## Ba6PdAg5 (1 0 0) in Cmmm, t_film = 8.4 Å
DFT-HSE06 results
work function φ: 2.34 eV

## Sc4Ir2Rh (0001) in R-3m, t_film = 21.9 Å
DFT (LDA) results
work function φ: 3.06 eV

## Pd3InSn (1 0 0) in C2/m, t_film = 19.4 Å
r2SCAN+rVV10 results
work function φ: 4.32 eV

## NiSi in P4/mmm, (110) surface, 9.2 Å film
DFT (LDA) results
work function φ: 4.88 eV
experimental value: NiSi (Pnma): work function 4.82 eV

## Sc3Ir2Sn (1 0 1) in P4/mmm, t_film = 9.0 Å
HISS+SOC results
work function φ: 3.29 eV

## V4Rh (0 1 0) in C2/m, t_film = 8.3 Å
DFT-HSE06 results
work function φ: 4.47 eV

## Mg5MnPt6 (0 0 1) in Immm, t_film = 18.7 Å
DFT-PBEsol results
work function φ: 4.11 eV

## ScZr2Ni2 (1 0 0) in P4/mbm, t_film = 3.6 Å
DFT-r2SCAN results
work function φ: 3.41 eV

## HfAgGe2 (1 0 0) in P4/nmm, t_film = 9.6 Å
DFT-r2SCAN results
work function φ: 4.53 eV

## YNi2Ge (10-10) in P6_3/mmc, t_film = 10.5 Å
DFT (LDA) results
work function φ: 3.61 eV

## Sc8InS4 (1 0 1) in I4/m, t_film = 3.4 Å
DFT-HSE06 results
work function φ: 2.96 eV

## ZrGe3, film with its surfaces parallel to the (001) planes, slab thickness of about 10 Å
DFT-PBEsol results
work function φ: 4.31 eV

## Sr2AgBi (1 1 0) in Fm-3m, t_film = 14.0 Å
optB86b-vdW results
work function φ: 3.16 eV

## ZrCoNiZn (1 1 0) in F-43m, t_film = 4.2 Å
DFT-HSE06 results
work function φ: 3.66 eV

## ScZr2Rh4Zn (11-20) in R-3m, t_film = 11.2 Å
vdW-DF-cx results
work function φ: 3.76 eV

## Ti3Cu2Al4 (0 0 1) in C2/m, t_film = 20.3 Å
BEEF-vdW results
work function φ: 4.38 eV

## Y3Fe2B2N3 (1 0 0) in I4/mmm, t_film = 3.4 Å
vdW-DF2 results
work function φ: 3.55 eV

## NbWMo2 in F-43m, (110) surface, 4.5 Å film
DFT-PBEsol results
work function φ: 4.45 eV

## ordered Mg0.8Zn0.2Rh (1 1 0) in P4/mmm, t_film = 4.3 Å
DFT-HSE06 results
work function φ: 4.04 eV

## FeNb2S6, neutral S vacancy (site 1 of 3) in a sheet, 27-atom cell
DFT-r2SCAN results
remark: doubtful
work function φ: 5.42 eV

## Au8Ag3, film with its surfaces parallel to the (100) planes, slab thickness ca. 13 Å, Miller indices {510} in the underlying cubic lattice, Hg substitution at the outermost Au positions
HISS results
work function φ: 4.55 eV

## HfIrSn, (110) film, about 9 Å thick, with Ru for the outermost Ir
BEEF-vdW results
work function φ: 4.16 eV

## MoCo3Al2 (1 0 1) in P4/mmm, t_film = 10.5 Å
DFT (LDA) results
work function φ: 4.39 eV

## MnVSb2O8 (1 0 0) in Cmmm, t_film = 9.7 Å
DFT-r2SCAN results
work function φ: 5.82 eV

## Ba3MgGe2 in Ibam, (100) surface, 11.5 Å film
DFT-r2SCAN results
work function φ: 2.72 eV

## Mg4TiPt5 (1 1 0) in P4/mmm, t_film = 4.1 Å
DFT-HSE06 results
work function φ: 4.10 eV

## Sr2Cu2Zn (1 0 0) in Immm, t_film = 6.3 Å
DFT-PBEsol results
work function φ: 2.76 eV

## ZrPd2Zn2, film with its surfaces parallel to the (100) planes, thickness: approx. 11 Å, indexing: ordered cell, substitution: Au for outermost Pd
DFT-PBEsol results
work function φ: 4.66 eV

## TiCu4 in Pnma, (001) surface, 19.2 Å film
DFT-HSE06 results
work function φ: 4.72 eV

## MoPtPd (0 1 0) in Imm2, t_film = 9.8 Å
HISS results
work function φ: 4.76 eV

## ScMn2Ga4 (1 0 1) in I4/mmm, t_film = 11.9 Å
SOGGA results
work function φ: 4.57 eV

## hafnium monoboride (1 0 0) in Cmcm, t_film = 10.5 Å
DFT-r2SCAN results
work function φ: 3.78 eV